{"compound": "clean (110) surface of tungsten", "system": "surface W atom (bonded to 10 W, and to O of the adsorbate; 0.1 Å above the adsorbate-free surface's top heavy atom; one of 3 alike) beside reacted NO (split into N (on W) and O (on W)), coverage 0.88 per nm²", "method": "r2SCAN+rVV10", "remark": "other products may be lower", "minimum W–W bond length [Å]": 2.68, "largest bond length d(W–W) [Å]": 3.17, "length of the W-O bond to the adsorbed species [Å]": 2.05}